{"compound": "clean GaAs (110)", "system": "reaction Sb (adatom) + As (top layer) → Sb (top layer) + As (adatom) (incorporation of an adatom), 1.35 nm² supercell", "method": "rev-vdW-DF2//r²SCAN+rVV10", "remark": "not checked against measurements", "reaction energy for incorporation (negative = exothermic) [eV]": 0.46}